V_O+H+F near the interface of amorphous SiO2 on amorphous InGaZnO4 (a-SiO2 side of interface 1, d = 0.3 Å) was studied in r²SCAN (remark: one site in one model; shallow levels aren't counted), where its most stable charge state over the full EF range of the a-InGaZnO4 bandgap equals 2 e.

Within r²SCAN, Al on Ga's site near the interface of amorphous Al2O3 on amorphous InGaZnO4 (0.4 Å into the amorphous InGaZnO4 from interface 1, at a site bonded to 4 O) (remark: one site in one model; shallow levels aren't counted) is found to have a most stable charge state over the full EF range of the a-InGaZnO4 bandgap of 0.00 e.